Computed values

| compound | symmetry | system | method | formation energy [eV/atom] |
|---|---|---|---|---|
| Ti3CTe | Pnma, No. 62 | - | r2SCAN+rVV10 | -0.77 |
| BaGe | Cmcm | no spin | r2SCAN | -0.72 |
| ScZr3N5 | P-1, No. 2 | - | r2SCAN | -1.85 |
| Sn2MoO4 | P4/nmm, No. 129 | - | r2SCAN+rVV10 | -1.49 |
| Bi2SiSe5 | P21/c, No. 14 | - | r2SCAN+rVV10 | -0.36 |
| Nb3Ge5 | I-42m | - | r2SCAN | -0.31 |
| NiBTe3 | P-31m, No. 162 | - | r2SCAN+rVV10 | -0.07 |
| Pt8Si3 | Pm-3m | - | r2SCAN | -0.65 |
| YSnVS5 | C2/m, No. 12 | - | r2SCAN+rVV10 | -1.26 |
| Al2NbO5 | P-1, No. 2 | - | r2SCAN+rVV10 | -3.12 |
| TiGeMoO6 | P-421m | - | HSE06 | -2.22 |
| CoSnO4 | P2/c | - | r2SCAN+U+rVV10 | -1.33 |
| Zr2TaW2C3 | I4/mmm, No. 139 | - | r2SCAN | -0.66 |
| Cr4Tc2NiAl2B6 | Cmmm | - | PBEsol | -0.55 |
| Ga5RuO4 | P-1, No. 2 | - | r2SCAN | -1.42 |
| Hg7BeSe8 | F-43m, No. 216 | - | r2SCAN+rVV10 | -0.28 |